Calculations on a neutral tungsten vacancy (V(W)) in CoNiW2P4 (P-3m1) (32-atom cell) with r²SCAN yield a mean outward NN displacement Δr around the defect of -0.051 Å and a maximum change in position of a host atom of 0.117 Å. With r²SCAN, we obtain for a neutral germanium vacancy (V(Ge)) (site 4 of 5) in SnGe5 (P6_3mc) (48-atom cell) a mean outward NN displacement Δr around the defect of -0.601 Å and a maximum change in position of a host atom of 2.275 Å. Calculations on a neutral Ru vacancy in RuCl2Br (Cc) (32-atom cell) with r2SCAN+D3(BJ) yield a mean outward NN displacement Δr around the defect of -0.031 Å and a maximum change in position of a host atom of 0.225 Å. Calculations on a neutral rhodium vacancy (V(Rh)) in LiZrRhSn (F-43m) (32-atom cell) with r²SCAN yield a mean outward NN displacement Δr around the defect of -0.082 Å and a maximum change in position of a host atom of 0.098 Å. Calculations on a neutral Se vacancy (site 1 of 3) in Pb4Sn2Se3Te3 (P1) (24-atom cell) with GGA-PBEsol yield a mean outward NN displacement Δr around the defect of -0.058 Å and a maximum change in position of a host atom of 0.270 Å. Calculations on a neutral copper antisite on the magnesium site (Cu(Mg)) in MgAu3Cu (C2/c) (30-atom cell) with r²SCAN yield a mean outward NN displacement Δr around the defect of -0.033 Å and a maximum change in position of a host atom of 0.073 Å. With r²SCAN, we obtain for a neutral niobium vacancy (V(Nb)) (site 1 of 4) in TaNb4CN4 (I4mm) (50-atom cell) a mean outward NN displacement Δr around the defect of -0.002 Å and a maximum change in position of a host atom of 0.167 Å. Calculations on a neutral calcium vacancy (V(Ca)) in Ca2AuCu (P4/mmm) (32-atom cell) with r²SCAN yield a mean outward NN displacement Δr around the defect of 0.185 Å and a maximum change in position of a host atom of 0.219 Å. With r²SCAN, we obtain for a neutral aluminum antisite on the cobalt site (Al(Co)) in Rh2CoAl4 (P4/mmm) (28-atom cell) a mean outward NN displacement Δr around the defect of 0.032 Å and a maximum change in position of a host atom of 0.084 Å. With r²SCAN, we obtain for a neutral scandium antisite on the copper site (Sc(Cu)) in Sc4IrNiCu2 (R-3m) (32-atom cell) a mean outward NN displacement Δr around the defect of 0.115 Å and a maximum change in position of a host atom of 0.239 Å. Calculations on a neutral sulfur vacancy (V(S)) in ordered ScTe0.5S0.5 (P6_3/mmc) (32-atom cell) with r²SCAN yield a mean outward NN displacement Δr around the defect of 0.027 Å and a maximum change in position of a host atom of 0.029 Å. With r²SCAN, we obtain for a neutral arsenic vacancy (V(As)) in CuIn3As2Se2 (P-4m2) (32-atom cell) a mean outward NN displacement Δr around the defect of -0.309 Å and a maximum change in position of a host atom of 0.316 Å. Calculations on a neutral tungsten antisite on the niobium site (W(Nb)) in Nb3W5 (Im-3m) (32-atom cell) with r²SCAN yield a mean outward NN displacement Δr around the defect of -0.019 Å and a maximum change in position of a host atom of 0.019 Å. With r²SCAN, we obtain for a neutral lanthanum vacancy (V(La)) (8-fold site) in La5SnGe2 (Fmmm) (32-atom cell) a mean outward NN displacement Δr around the defect of -0.047 Å and a maximum change in position of a host atom of 0.595 Å. With r²SCAN, we obtain for a neutral tantalum vacancy (V(Ta)) in TaRhCu2 (I-4m2) (36-atom cell) a mean outward NN displacement Δr around the defect of -0.047 Å and a maximum change in position of a host atom of 0.115 Å. Calculations on a neutral oxygen vacancy (V(O)) (2-fold site) in MgSn2O3 (Pmmn) (24-atom cell) with r2SCAN+D3(BJ) yield a mean outward NN displacement Δr around the defect of -0.006 Å and a maximum change in position of a host atom of 0.071 Å. With r²SCAN, we obtain for a neutral Pt vacancy (site 3 of 4) in Ta2Pt9Ni (P4/mmm) (24-atom cell) a mean outward NN displacement Δr around the defect of -0.042 Å and a maximum change in position of a host atom of 0.076 Å. Calculations on a neutral tellurium antisite on the cadmium site (Te(Cd)) (site 3 of 4) in ordered CdSe0.75Te0.25 (Pm) (32-atom cell) with r²SCAN yield a mean outward NN displacement Δr around the defect of 0.135 Å and a maximum change in position of a host atom of 0.505 Å. Calculations on a neutral cadmium antisite on the tin site (Cd(Sn)) (site 2 of 2) in CdSnSe2 (P-1) (24-atom cell) with r²SCAN yield a mean outward NN displacement Δr around the defect of -0.075 Å and a maximum change in position of a host atom of 0.115 Å. With r²SCAN, we obtain for a neutral iron vacancy (V(Fe)) in ScRuFe2C (P4/mmm) (30-atom cell) a mean outward NN displacement Δr around the defect of -0.154 Å and a maximum change in position of a host atom of 0.244 Å. With r²SCAN, we obtain for a neutral Mg vacancy in Mg2Pb3S4Se (C2/m) (30-atom cell) a mean outward NN displacement Δr around the defect of 0.199 Å and a maximum change in position of a host atom of 0.209 Å. Calculations on a neutral oxygen vacancy (Vac(O)) (next to 1 V and 1 W) in VNbW2O10 (P4mm) (28-atom cell) with r²SCAN yield a mean outward NN displacement Δr around the defect of 0.744 Å and a maximum change in position of a host atom of 1.385 Å. With r²SCAN, we obtain for a neutral Ca-on-Au antisite (site 4 of 5) in BaCaAu10 (Pmmm) (24-atom cell) a mean outward NN displacement Δr around the defect of 0.018 Å and a maximum change in position of a host atom of 0.317 Å. Calculations on a neutral indium vacancy (V(In)) (site 7 of 7) in ordered In0.875Ga0.125As0.625Sb0.375 (Pm) (32-atom cell) with r²SCAN yield a mean outward NN displacement Δr around the defect of -0.632 Å and a maximum change in position of a host atom of 2.491 Å.